First-principles data

1. tetragonal NbV3O10 [P-4m2, tetragonal]: r2SCAN+rVV10 single-layer strain on separation from the parent crystal -1.0 %, interlayer d-spacing of the bulk 4.11 Å, shortest interlayer contact distance d_min 2.52 Å
2. tetragonal Sr2Rh2GeSi [P4mm, tetragonal]: r2SCAN+rVV10 single-layer strain on separation from the parent crystal 0.0 %, interlayer d-spacing of the bulk 8.74 Å, shortest interlayer contact distance d_min 4.45 Å